Calculations on the (010) surface plane of LiNaSe4Y2 (space group C2/m, monoclinic) (t_film = 4.1 Å) with MACE-MPA-0 (machine-learned potential) yield a surface energy per unit area of 0.6 J m⁻².
With DFT (PBEsol), we obtain for the (100) surface plane of orthorhombic CaO3Ti (space group Pnma, orthorhombic) (t_film = 10.9 Å) a surface energy per unit area of 1.1 J m⁻².